DFT results

We ran r²SCAN on SrCuGaGe2 (I-4m2) and found that its plasma frequency is 3.20 eV, its rms Fermi velocity is 6.38 ×10⁵ m/s, its resistivity times mean free path is 33.3 ×10⁻¹⁶ Ω m², its lowest plasma frequency is 2.81 eV, its highest plasma frequency is 3.37 eV and its resistivity times mean free path along best axis is 30.5 ×10⁻¹⁶ Ω m².
We ran r²SCAN on Co2NiPdAl4 (R-3m) and found that its plasma frequency is 6.01 eV, its rms Fermi velocity is 9.11 ×10⁵ m/s, its resistivity times mean free path is 12.7 ×10⁻¹⁶ Ω m², its lowest plasma frequency is 5.85 eV, its highest plasma frequency is 6.08 eV and its resistivity times mean free path along best axis is 12.4 ×10⁻¹⁶ Ω m².
When La2Zn4Al3Sn (P-4m2) is calculated with r²SCAN, the plasma frequency is 3.73 eV, the rms Fermi velocity is 6.53 ×10⁵ m/s, the resistivity times mean free path is 25.6 ×10⁻¹⁶ Ω m², the lowest plasma frequency is 2.44 eV, the highest plasma frequency is 4.23 eV and the resistivity times mean free path along best axis is 21.0 ×10⁻¹⁶ Ω m².
We ran r²SCAN on Ca2MnPt3 (R-3m) and found that its plasma frequency is 3.31 eV, its rms Fermi velocity is 4.33 ×10⁵ m/s, its resistivity times mean free path is 21.2 ×10⁻¹⁶ Ω m², its lowest plasma frequency is 2.49 eV, its highest plasma frequency is 3.65 eV and its resistivity times mean free path along best axis is 17.8 ×10⁻¹⁶ Ω m².